Within HSE06, In10AlGaP12 in Cm is found to have a formation energy per atom of -0.36 eV per atom.

TaTi4C5 in I4/m was studied in r2SCAN, where its formation energy per atom equals -1.04 eV per atom.

Within r2SCAN, Ti8Al2CN5 in P-3m1 is found to have a formation energy per atom of -1.53 eV per atom.

PdAg5Sn2 in P3m1 was studied in r²SCAN-L (remark: doubtful: it includes the strain energy of another functional's geometry), where its formation energy per atom equals 0.06 eV per atom.

NaAgTa2N4 in I-4 was studied in vdW-DF3-opt1, where its formation energy per atom equals -0.82 eV per atom.

Within r2SCAN, V4InC2Sb in P-6m2 is found to have a formation energy per atom of -0.40 eV per atom.

Within PBEsol, LiAgAl2S4 in I-4 is found to have a formation energy per atom of -1.03 eV per atom.

AgSi2As3 in Cc was studied in PBEsol, where its formation energy per atom equals 0.03 eV per atom.

Ti6RuCu5 in Cmm2 was studied in PBEsol, where its formation energy per atom equals -0.16 eV per atom.

RhPtPd2Ga2 in Pmc21 was studied in r²SCAN+SOC (remark: doubtful: it includes the strain energy of another functional's geometry), where its formation energy per atom equals -0.59 eV per atom.

Within PET-MAD-S 1.6+D3(BJ) (machine-learned potential), a 2D sheet of ordered W0.4Mo0.6S0.4Se1.6 in Cm (1 layer) is found to have a formation energy per atom of -0.68 eV per atom.

Within BEEF-vdW, ordered Sr0.5Ca0.5TiO3 in I-42m (remark: doubtful: it includes the strain energy of another functional's geometry) is found to have a formation energy per atom of -3.20 eV per atom.

Within r2SCAN, ordered Sn0.25Ge0.75S0.5Se0.5 in R3m (remark: doubtful: it includes the strain energy of another functional's geometry) is found to have a formation energy per atom of -0.20 eV per atom.

CoNiSn4 in R-3m was studied in r²SCAN+rVV10 (remark: doubtful: it includes the strain energy of another functional's geometry), where its formation energy per atom equals -0.09 eV per atom.

Within rev-vdW-DF2, Ag2HgSnS2Se2 in Fmm2 (remark: doubtful: it includes the strain energy of another functional's geometry) is found to have a formation energy per atom of -0.22 eV per atom.

BaSrSn2O4 in Pmm2 was studied in r²SCAN+D3(BJ), where its formation energy per atom equals -2.17 eV per atom.

Within r²SCAN+rVV10, Rh2PdSn in I4/mmm (remark: doubtful: it includes the strain energy of another functional's geometry) is found to have a formation energy per atom of -0.32 eV per atom.

SnTaO3 in C2 was studied in r2SCAN, where its formation energy per atom equals -2.38 eV per atom.

A 2D sheet of RhSbSe4 in C2/m (1 layer) was studied in r²SCAN+D3(BJ), where its formation energy per atom equals -0.31 eV per atom.

Within HSE06, Sc3AgIn2 in P4/mmm (remark: doubtful: it includes the strain energy of another functional's geometry) is found to have a formation energy per atom of -0.44 eV per atom.

Within LDA, ordered Ta0.5Nb0.5As2 in P2/m (remark: doubtful: it includes the strain energy of another functional's geometry) is found to have a formation energy per atom of -0.55 eV per atom.

K3NaO2 in P-3m1 was studied in PBEsol, where its formation energy per atom equals -1.01 eV per atom.

Within PBEsol, TaVCuPtPd12 in Immm is found to have a formation energy per atom of -0.26 eV per atom.

Ce3SnS8 in Pm-3m was studied in SevenNet-0 (machine-learned potential), where its formation energy per atom equals -1.32 eV per atom.